Relaxed structures from a DFT study of the Cd vacancy at the Cd core of the 30° Shockley partial in CdTe (F-43m)

They can include metastable forms and reference structures, such as a clean host or a free molecule. Learned potentials proposed many of the starting structures, and made any amorphous part.

The defect in the dipole's cell (Cd287Te288), relaxed in r2SCAN:
575
Lattice="24.8616 -22.7179 1.0841 23.4425 22.7179 -1.3517 0 0 18.5481" pbc="T T T"
Cd 33.166 11.82 -0.664
Cd 17.084 11.793 -0.554
Te 27.878 7.064 -0.461
Cd 22.488 7.997 -0.453
Cd 30.545 8.025 -0.532
Te 22.47 10.845 -0.488
Te 30.502 10.865 -0.549
Cd 25.152 11.791 -0.488
Te 17.117 14.648 -0.547
Te 25.168 14.637 -0.456
Cd 19.808 15.577 -0.467
Cd 27.845 15.594 -0.496
Cd 27.991 4.214 -0.372
Te 19.883 18.426 -0.381
Te 27.9 18.437 -0.4
Cd 22.574 19.385 -0.355
Cd 25.52 0.459 -0.156
Te 31.165 -0.351 -0.124
Cd 31.098 -3.128 0.093
Te 36.58 -4.161 0.198
Te 17.762 -8.048 0.341
Cd 36.582 -7.011 0.317
Cd 14.982 -3.341 0.324
Cd 12.398 -7.165 0.612
Cd 39.268 -3.344 0.615
Te 9.718 -8.07 0.748
Te 12.365 -4.35 0.727
Cd 7.133 -3.318 0.884
Te 39.526 -0.473 0.916
Te 47.616 -0.488 0.884
Cd 44.949 0.468 0.927
Te 7.278 -0.474 1.06
Cd 4.623 0.509 1.104
Te 4.889 3.337 1.331
Cd 39.888 4.34 1.315
Cd 7.592 4.279 1.363
Te 7.657 7.121 1.443
Te 39.918 7.156 1.404
Cd 10.364 8.025 1.547
Cd 37.069 0.709 1.563
Te 13.126 3.206 1.635
Te 37.208 3.482 1.573
Cd 34.516 8.078 1.603
Te 34.523 10.904 1.643
Cd 13.061 11.834 1.632
Cd 32 4.196 1.68
Te 15.761 7.074 1.725
Cd 15.777 4.226 1.785
Te 31.891 7.055 1.767
Cd 18.45 8.007 1.814
Cd 26.531 8.005 1.85
Te 18.441 10.857 1.771
Te 26.493 10.851 1.829
Cd 21.127 11.792 1.827
Cd 29.166 11.805 1.775
Te 29.17 14.645 1.817
Te 21.243 3.298 1.921
Te 23.846 7.07 1.871
Te 21.155 14.64 1.851
Cd 23.839 15.589 1.866
Cd 26.591 19.407 1.93
Cd 29.579 0.407 2.024
Te 29.32 3.272 1.953
Cd 23.934 4.226 1.955
Te 23.91 18.435 1.956
Te 18.762 -0.486 2.105
Te 34.733 -0.54 2.103
Cd 13.636 0.387 2.124
Cd 21.443 0.466 2.111
Te 26.872 -0.477 2.171
Cd 27.059 -3.305 2.342
Cd 24.399 -18.443 2.448
Te 24.375 -4.247 2.36
Te 32.503 -4.235 2.402
Cd 18.996 -3.312 2.404
Te 21.722 -19.418 2.515
Te 24.473 -15.606 2.53
Cd 27.155 -14.648 2.504
Te 27.176 -11.809 2.517
Cd 29.861 -10.86 2.535
Te 21.78 -8.028 2.529
Te 29.849 -8.022 2.481
Cd 24.458 -7.081 2.467
Cd 32.53 -7.059 2.535
Cd 35.21 -3.259 2.536
Cd 19.152 -14.632 2.622
Te 35.241 -11.84 2.613
Cd 21.816 -10.86 2.562
Te 37.934 -8.024 2.646
Te 16.356 -4.298 2.604
Te 19.14 -11.806 2.665
Cd 16.414 -7.125 2.666
Cd 13.762 -10.908 2.844
Te 13.755 -8.085 2.909
Cd 40.626 -7.119 2.851
Te 40.687 -4.261 2.921
Cd 43.396 -3.35 3.021
Cd 8.399 -7.117 3.079
Cd 11.093 -3.303 3.066
Te 8.429 -4.283 3.188
Te 43.581 -0.501 3.229
Cd 40.939 0.506 3.216
Te 11.164 -0.484 3.271
Te 3.34 -0.468 3.446
Cd 8.561 0.567 3.376
Cd 0.666 0.479 3.477
Te 41.171 3.313 3.616
Te 8.954 3.365 3.686
Cd 38.564 8.078 3.732
Cd 11.707 4.244 3.862
Cd 35.822 4.361 3.902
Te 11.698 7.087 3.89
Te 35.886 7.177 3.919
Cd 14.396 8.006 4.035
Te 14.401 10.865 3.968
Cd 33.169 11.825 3.969
Te 17.214 3.31 4.12
Te 33.252 3.285 4.137
Te 19.814 7.09 4.147
Cd 30.547 8.006 4.077
Te 22.475 10.86 4.15
Te 30.51 10.851 4.081
Cd 17.089 11.796 4.085
Cd 25.157 11.801 4.148
Te 17.119 14.65 4.088
Cd 27.849 15.605 4.142
Cd 27.973 4.224 4.24
Cd 19.896 4.252 4.231
Te 27.874 7.068 4.174
Cd 22.503 8.016 4.185
Te 25.172 14.646 4.181
Cd 19.811 15.576 4.17
Te 27.909 18.448 4.24
Te 25.289 3.295 4.289
Te 19.881 18.426 4.253
Cd 22.573 19.382 4.279
Cd 33.523 0.458 4.42
Te 14.935 -0.509 4.544
Te 22.808 -0.472 4.451
Te 30.854 -0.488 4.483
Cd 17.555 0.508 4.472
Cd 25.495 0.462 4.458
Cd 28.417 -18.438 4.743
Te 20.344 -4.251 4.729
Te 28.423 -4.246 4.679
Cd 23.016 -3.302 4.665
Cd 31.121 -3.309 4.69
Te 25.729 -19.402 4.76
Cd 20.405 -18.444 4.837
Te 28.496 -15.598 4.82
Cd 25.83 -10.863 4.834
Te 25.805 -8.027 4.79
Cd 20.427 -7.087 4.844
Cd 28.488 -7.079 4.788
Te 20.465 -15.611 4.931
Cd 23.14 -14.65 4.851
Cd 31.189 -14.655 4.855
Te 23.151 -11.814 4.877
Te 31.212 -11.811 4.857
Cd 33.907 -10.882 4.934
Te 33.905 -8.029 4.863
Te 36.626 -4.219 4.869
Cd 15.029 -3.312 4.921
Cd 17.791 -10.875 4.992
Te 17.761 -8.045 4.985
Cd 36.591 -7.081 4.963
Te 15.118 -11.816 5.153
Cd 12.412 -7.153 5.237
Te 12.412 -4.331 5.33
Cd 39.32 -3.377 5.256
Te 9.729 -8.063 5.384
Cd 7.141 -3.299 5.519
Te 47.603 -0.49 5.508
Te 39.592 -0.502 5.56
Cd 44.938 0.472 5.552
Te 7.365 -0.46 5.742
Cd 12.479 0.389 5.686
Cd 4.69 0.496 5.781
Te 4.903 3.332 5.975
Cd 7.608 4.272 6.015
Cd 39.921 4.349 5.951
Te 39.919 7.16 6.04
Te 7.664 7.114 6.098
Cd 37.199 0.735 6.183
Te 13.02 3.199 6.17
Te 37.225 3.497 6.238
Cd 10.376 8.001 6.235
Cd 34.527 8.085 6.245
Te 34.524 10.909 6.279
Cd 13.06 11.825 6.28
Cd 15.734 4.127 6.391
Te 15.73 7.005 6.36
Te 31.887 7.084 6.409
Te 18.428 10.832 6.409
Cd 29.174 11.803 6.402
Cd 31.945 4.246 6.451
Te 23.852 7.077 6.509
Cd 18.411 7.975 6.453
Cd 26.534 8.014 6.489
Te 26.497 10.857 6.465
Cd 21.114 11.777 6.466
Te 21.147 14.628 6.488
Te 29.176 14.646 6.45
Cd 23.83 15.581 6.503
Te 21.256 3.301 6.566
Te 29.294 3.285 6.593
Cd 23.94 4.236 6.599
Te 23.899 18.427 6.592
Cd 26.579 19.396 6.565
Te 18.835 -0.493 6.806
Te 26.838 -0.483 6.804
Cd 21.502 0.474 6.784
Cd 29.517 0.452 6.782
Te 34.838 -0.496 6.858
Te 24.372 -4.248 6.99
Cd 18.993 -3.33 7.05
Cd 27.056 -3.314 6.983
Te 21.715 -19.415 7.147
Cd 24.395 -18.442 7.079
Cd 27.151 -14.646 7.136
Te 29.848 -8.02 7.117
Cd 24.454 -7.084 7.104
Te 32.483 -4.244 7.059
Cd 35.178 -3.343 7.129
Te 24.47 -15.606 7.164
Te 27.175 -11.807 7.153
Cd 21.817 -10.858 7.199
Cd 29.86 -10.861 7.167
Te 21.777 -8.025 7.164
Cd 32.538 -7.089 7.169
Cd 19.158 -14.633 7.259
Te 35.243 -11.856 7.267
Te 19.142 -11.807 7.303
Te 37.942 -8.034 7.304
Cd 16.411 -7.102 7.304
Te 16.342 -4.278 7.252
Cd 13.762 -10.892 7.48
Te 13.751 -8.068 7.548
Cd 40.638 -7.133 7.493
Te 40.704 -4.273 7.576
Cd 8.405 -7.111 7.713
Cd 43.412 -3.352 7.664
Cd 11.125 -3.349 7.666
Te 8.443 -4.275 7.821
Te 43.607 -0.504 7.874
Cd 40.976 0.512 7.88
Te 11.397 -0.567 8.055
Te 3.3 -0.477 8.058
Cd 0.637 0.487 8.099
Cd 8.712 0.494 8.094
Te 8.972 3.313 8.338
Te 41.179 3.319 8.258
Cd 38.572 8.084 8.372
Cd 11.737 4.096 8.532
Te 11.716 6.984 8.549
Cd 35.842 4.381 8.583
Te 35.888 7.189 8.564
Te 14.399 10.848 8.608
Cd 33.166 11.817 8.608
Cd 14.385 7.988 8.664
Cd 30.54 8.019 8.733
Te 30.504 10.857 8.721
Cd 17.086 11.786 8.722
Te 17.121 14.641 8.732
Te 17.154 3.276 8.759
Te 33.262 3.313 8.819
Te 19.797 7.059 8.776
Te 27.871 7.073 8.814
Cd 22.484 7.999 8.819
Te 22.468 10.846 8.785
Cd 25.15 11.792 8.785
Te 25.167 14.638 8.817
Cd 19.812 15.573 8.809
Cd 27.844 15.594 8.775
Te 25.29 3.294 8.931
Cd 19.853 4.212 8.861
Cd 27.964 4.234 8.911
Te 19.888 18.423 8.897
Te 27.899 18.437 8.872
Cd 22.579 19.384 8.92
Te 14.683 -0.595 9.025
Cd 17.373 0.456 9.042
Te 22.841 -0.48 9.112
Te 30.848 -0.497 9.148
Cd 25.516 0.464 9.125
Cd 33.475 0.509 9.179
Te 28.414 -4.249 9.322
Cd 23.025 -3.313 9.306
Te 25.723 -19.398 9.393
Cd 28.41 -18.432 9.371
Te 25.805 -8.025 9.428
Cd 28.49 -7.087 9.431
Te 20.354 -4.256 9.371
Cd 31.107 -3.329 9.374
Cd 20.417 -18.44 9.477
Te 28.488 -15.593 9.453
Cd 23.146 -14.649 9.49
Cd 31.174 -14.639 9.487
Te 23.153 -11.813 9.515
Te 31.209 -11.797 9.493
Cd 25.833 -10.863 9.474
Te 33.907 -8.011 9.507
Cd 20.43 -7.09 9.487
Te 36.611 -4.186 9.495
Te 20.468 -15.608 9.571
Cd 17.792 -10.873 9.627
Cd 33.903 -10.862 9.566
Te 17.762 -8.045 9.615
Cd 36.592 -7.057 9.605
Cd 14.981 -3.342 9.597
Te 15.118 -11.811 9.787
Cd 12.398 -7.166 9.886
Cd 39.319 -3.369 9.894
Te 9.717 -8.073 10.021
Te 12.364 -4.351 10
Cd 7.132 -3.318 10.157
Te 39.589 -0.495 10.196
Te 47.627 -0.489 10.157
Cd 44.964 0.472 10.202
Te 7.277 -0.474 10.334
Cd 4.622 0.51 10.378
Te 4.888 3.338 10.604
Cd 7.591 4.28 10.637
Cd 39.928 4.357 10.597
Te 7.657 7.122 10.718
Te 39.92 7.167 10.681
Cd 37.205 0.747 10.848
Cd 10.364 8.026 10.822
Te 13.126 3.206 10.909
Te 37.234 3.507 10.902
Cd 34.526 8.086 10.903
Te 34.523 10.91 10.919
Cd 13.061 11.835 10.914
Te 15.762 7.072 11.001
Te 18.442 10.855 11.048
Cd 29.165 11.806 11.044
Cd 15.777 4.225 11.059
Te 23.842 7.071 11.144
Te 31.884 7.089 11.053
Cd 18.451 8.005 11.09
Cd 26.523 8.009 11.133
Te 26.491 10.853 11.102
Cd 21.128 11.791 11.103
Te 21.156 14.639 11.128
Te 29.169 14.646 11.088
Cd 23.84 15.589 11.141
Te 21.241 3.298 11.195
Te 29.294 3.285 11.242
Cd 23.929 4.229 11.239
Cd 31.944 4.252 11.167
Te 23.911 18.435 11.232
Cd 26.591 19.407 11.204
Te 18.764 -0.486 11.379
Cd 13.635 0.387 11.397
Cd 21.445 0.466 11.391
Te 26.86 -0.481 11.458
Te 34.837 -0.466 11.534
Cd 29.54 0.458 11.492
Te 24.374 -4.246 11.636
Cd 27.058 -3.313 11.641
Cd 24.403 -18.441 11.721
Cd 24.458 -7.081 11.746
Te 32.488 -4.236 11.717
Cd 18.997 -3.312 11.679
Te 21.724 -19.414 11.787
Te 24.475 -15.604 11.803
Cd 27.158 -14.647 11.779
Te 27.179 -11.807 11.792
Cd 21.818 -10.859 11.838
Cd 29.863 -10.859 11.813
Te 21.781 -8.026 11.803
Te 29.85 -8.017 11.76
Cd 32.538 -7.083 11.823
Cd 35.182 -3.32 11.782
Cd 19.159 -14.628 11.898
Te 19.141 -11.802 11.94
Te 35.241 -11.837 11.891
Te 37.935 -8.021 11.943
Cd 16.415 -7.124 11.941
Te 16.357 -4.297 11.878
Cd 13.764 -10.905 12.122
Cd 40.634 -7.13 12.132
Te 13.755 -8.082 12.183
Te 40.695 -4.272 12.213
Cd 43.404 -3.355 12.301
Cd 11.093 -3.303 12.34
Cd 8.399 -7.116 12.351
Te 8.429 -4.283 12.461
Te 11.163 -0.484 12.544
Te 43.609 -0.507 12.504
Cd 40.982 0.515 12.522
Cd 8.56 0.567 12.649
Te 3.342 -0.468 12.72
Cd 0.669 0.481 12.755
Te 41.186 3.322 12.898
Te 8.953 3.365 12.96
Cd 38.567 8.081 13.02
Cd 11.707 4.244 13.136
Te 11.699 7.088 13.164
Te 35.889 7.184 13.209
Te 14.403 10.865 13.246
Cd 33.169 11.83 13.248
Cd 35.828 4.369 13.267
Cd 14.397 8.007 13.311
Te 17.214 3.309 13.394
Te 19.815 7.089 13.422
Te 27.868 7.066 13.449
Cd 30.53 8.029 13.374
Te 22.476 10.859 13.425
Te 30.505 10.868 13.356
Cd 17.091 11.795 13.363
Cd 25.158 11.802 13.425
Te 17.121 14.649 13.371
Cd 19.812 15.576 13.447
Cd 27.85 15.605 13.415
Te 33.255 3.305 13.495
Cd 19.897 4.252 13.508
Cd 22.504 8.015 13.464
Te 25.173 14.647 13.456
Te 19.882 18.425 13.536
Te 27.91 18.448 13.514
Te 25.285 3.294 13.566
Cd 27.97 4.222 13.58
Cd 22.573 19.382 13.556
Te 22.809 -0.471 13.729
Cd 17.554 0.508 13.746
Te 14.935 -0.508 13.817
Te 30.878 -0.472 13.827
Cd 25.497 0.463 13.764
Cd 23.017 -3.301 13.946
Te 25.73 -19.4 14.034
Cd 28.418 -18.435 14.018
Te 20.345 -4.25 14.004
Te 28.424 -4.239 13.967
Cd 31.118 -3.295 14.044
Cd 33.537 0.495 13.977
Cd 20.42 -18.438 14.116
Te 28.498 -15.595 14.095
Cd 31.19 -14.65 14.13
Cd 23.146 -14.646 14.126
Te 31.215 -11.805 14.134
Cd 25.834 -10.859 14.11
Te 25.81 -8.022 14.066
Cd 20.428 -7.085 14.121
Cd 28.492 -7.072 14.075
Te 36.598 -4.164 14.146
Te 20.471 -15.606 14.207
Te 23.155 -11.81 14.152
Cd 33.909 -10.872 14.213
Te 33.908 -8.017 14.152
Cd 36.583 -7.031 14.246
Cd 15.029 -3.311 14.196
Cd 17.793 -10.873 14.269
Te 17.762 -8.044 14.26
Te 15.12 -11.813 14.43
Cd 12.412 -7.151 14.513
Cd 39.308 -3.35 14.53
Te 12.412 -4.329 14.604
Te 9.729 -8.058 14.657
Cd 7.142 -3.299 14.793
Te 39.594 -0.486 14.821
Te 47.606 -0.49 14.785
Cd 44.943 0.473 14.841
Te 7.365 -0.459 15.016
Cd 12.479 0.389 14.959
Cd 4.69 0.497 15.056
Te 4.903 3.333 15.249
Cd 39.903 4.346 15.234
Cd 7.608 4.273 15.289
Te 39.927 7.16 15.317
Cd 37.15 0.68 15.434
Te 13.02 3.199 15.443
Te 7.665 7.115 15.372
Te 37.239 3.47 15.544
Cd 10.377 8.004 15.509
Cd 34.519 8.092 15.542
Te 15.731 7.004 15.634
Te 34.525 10.918 15.555
Cd 13.057 11.842 15.55
Cd 15.734 4.127 15.666
Te 31.878 7.104 15.683
Cd 18.412 7.975 15.729
Te 18.43 10.832 15.685
Te 26.497 10.857 15.74
Cd 21.116 11.777 15.742
Cd 29.171 11.81 15.684
Te 29.176 14.651 15.725
Te 21.256 3.302 15.841
Te 23.854 7.075 15.784
Cd 26.538 8.012 15.774
Te 21.149 14.628 15.765
Cd 23.831 15.581 15.779
Cd 26.58 19.395 15.84
Te 29.319 3.261 15.871
Cd 23.943 4.233 15.884
Cd 31.984 4.272 15.906
Te 23.901 18.427 15.868
Te 18.833 -0.493 16.08
Te 26.869 -0.47 16.083
Cd 21.499 0.474 16.061
Te 24.376 -4.244 16.265
Cd 18.994 -3.33 16.325
Cd 27.06 -3.296 16.283
Cd 29.583 0.408 16.252
Te 21.721 -19.414 16.427
Cd 24.399 -18.44 16.356
Te 24.474 -15.603 16.439
Cd 27.155 -14.641 16.411
Te 27.179 -11.802 16.429
Cd 29.863 -10.849 16.444
Te 21.78 -8.022 16.438
Te 29.858 -8.01 16.395
Cd 24.458 -7.078 16.382
Te 32.498 -4.211 16.367
Cd 35.153 -3.128 16.38
Te 34.814 -0.331 16.364
Cd 19.161 -14.63 16.536
Te 35.244 -11.853 16.541
Cd 21.819 -10.855 16.475
Cd 32.541 -7.043 16.456
Te 16.343 -4.277 16.526
Te 19.145 -11.804 16.578
Te 37.934 -8.019 16.572
Cd 16.412 -7.101 16.58
Cd 13.764 -10.89 16.759
Te 13.753 -8.066 16.823
Cd 40.628 -7.114 16.767
Te 40.686 -4.259 16.852
Cd 11.126 -3.348 16.941
Cd 43.393 -3.348 16.938
Cd 8.406 -7.108 16.988
Te 8.444 -4.273 17.095
Te 43.589 -0.5 17.149
Cd 40.948 0.51 17.172
Te 11.398 -0.565 17.329
Te 3.3 -0.477 17.334
Cd 0.637 0.486 17.378
Cd 8.712 0.495 17.368
Te 41.181 3.32 17.536
Te 8.972 3.313 17.611
Cd 38.561 8.07 17.646
Cd 11.737 4.097 17.806
Cd 35.677 4.347 17.836
Te 11.716 6.984 17.821
Te 35.887 7.164 17.833
Cd 14.385 7.991 17.935
Te 14.399 10.851 17.874
Te 33.267 3.036 18.039
Te 17.154 3.277 18.033
Cd 19.853 4.212 18.136
Te 19.799 7.059 18.051
Te 25.3 3.293 18.205
Te 14.682 -0.595 18.299
Cd 17.372 0.457 18.316
Te 22.839 -0.48 18.385
Cd 28.411 -18.432 18.646
Te 20.354 -4.258 18.645
Te 28.446 -4.226 18.596
Cd 23.025 -3.312 18.579
Te 25.724 -19.398 18.669
Te 28.489 -15.593 18.728
Cd 25.836 -10.853 18.747
Te 25.816 -8.016 18.701
Cd 28.5 -7.057 18.705
Cd 20.412 -18.44 18.755
Te 20.472 -15.607 18.846
Cd 23.147 -14.646 18.764
Cd 31.175 -14.638 18.76
Te 23.157 -11.809 18.789
Te 31.211 -11.797 18.766
Cd 33.903 -10.853 18.838
Te 33.908 -8.008 18.779
Cd 20.429 -7.091 18.76
Cd 17.788 -10.877 18.902
Te 15.117 -11.82 19.061
